DFT-r2SCAN run on Ba2SiS4 (space group P21/m), neutral Li interstitial, 28-atom cell finished: largest shift of a host atom = 0.322 Å
DFT-r2SCAN run on AlGaBAs₃ (space group #8), neutral B self-interstitial, calculated in a cell of 36 atoms finished: largest shift of a host atom = 0.749 Å
DFT-PBEsol run on Au₄Pd₄Cr (space group #139), neutral interstitial B, calculated in a cell of 27 atoms (remark: not the ground state) finished: largest shift of a host atom = 0.213 Å
DFT-r2SCAN run on InSc₈S₄ (space group #87), neutral Sc self-interstitial, calculated in a cell of 26 atoms (remark: doubtful: the result may have an error that comes from the set-up or the analysis) finished: largest shift of a host atom = 2.516 Å
DFT-r2SCAN run on Nb₅TaC₃ (space group #146), neutral Ta self-interstitial, calculated in a cell of 36 atoms finished: largest shift of a host atom = 2.146 Å
DFT-r2SCAN run on Sc2ZrGaN (space group P4/mmm), neutral Sc interstitial, 40-atom cell finished: largest shift of a host atom = 1.084 Å
r2SCAN+D3(BJ) run on HfSnS4 (space group C2/m), neutral Hf interstitial, 36-atom cell finished: largest shift of a host atom = 0.254 Å
DFT-r2SCAN run on Sc₆As₃PS₂ (space group #12), neutral Sc self-interstitial, calculated in a cell of 36 atoms finished: largest shift of a host atom = 0.484 Å
DFT-r2SCAN run on Lu₂Te₃ (space group #148), neutral interstitial Cu, calculated in a cell of 30 atoms finished: largest shift of a host atom = 0.105 Å
DFT-r2SCAN run on Sn₃La₃Ca₂ (space group #193), neutral interstitial H, calculated in a cell of 32 atoms finished: largest shift of a host atom = 0.085 Å
DFT-r2SCAN run on Ga₅In₂PAs₆ (space group #160), neutral As self-interstitial, calculated in a cell of 42 atoms finished: largest shift of a host atom = 1.330 Å
DFT-PBEsol run on CuAuSi₂ (space group #10), neutral Si antisite on the Cu site, calculated in a cell of 32 atoms finished: largest shift of a host atom = 0.432 Å
DFT-r2SCAN run on Hg₅CdSTe₅ (space group #8), neutral interstitial H, calculated in a cell of 36 atoms finished: largest shift of a host atom = 0.863 Å
DFT-HSE06 run on Lu₂Si₂O₇ (space group #14), neutral interstitial He, calculated in a cell of 44 atoms finished: largest shift of a host atom = 0.161 Å
DFT-r2SCAN run on Zn₇S₄Te₃ (space group #160), neutral interstitial Cu, calculated in a cell of 42 atoms finished: largest shift of a host atom = 0.278 Å
DFT-r2SCAN run on Sn₁₂ScLa₃ (space group #123), neutral interstitial N, calculated in a cell of 32 atoms finished: largest shift of a host atom = 0.312 Å
DFT-r2SCAN run on ZnCd₃S₂Te₂ (space group #6), neutral Zn-site vacancy, calculated in a cell of 32 atoms finished: largest shift of a host atom = 0.257 Å
DFT-r2SCAN run on CoPtNi6 (space group P-6m2), neutral H interstitial, 24-atom cell finished: largest shift of a host atom = 0.042 Å
DFT-r2SCAN run on V₅TiSb₂ (space group #115), neutral interstitial H, calculated in a cell of 32 atoms finished: largest shift of a host atom = 0.051 Å
DFT-r2SCAN run on Fe₂CdO₄ (space group #141), neutral O self-interstitial, calculated in a cell of 28 atoms finished: largest shift of a host atom = 0.836 Å
DFT-r2SCAN run on AlAu₆La₂ (space group #164), neutral Au self-interstitial, calculated in a cell of 27 atoms finished: largest shift of a host atom = 0.557 Å
DFT-r2SCAN run on GaAgPt₂ (space group #123), neutral Pt self-interstitial, calculated in a cell of 32 atoms finished: largest shift of a host atom = 2.060 Å
DFT-r2SCAN run on Ba₃OS₂ (space group #164), neutral O self-interstitial, calculated in a cell of 24 atoms finished: largest shift of a host atom = 0.170 Å
DFT-PBEsol run on Al₈Fe₄Tb (space group #139), neutral interstitial H, calculated in a cell of 26 atoms finished: largest shift of a host atom = 0.054 Å